{"compound": "palmierite-type strontium phosphate", "method": "r2SCAN", "conduction-band effective mass parallel to the ab plane [m0]": 0.46, "me*[001] [m0]": 0.54}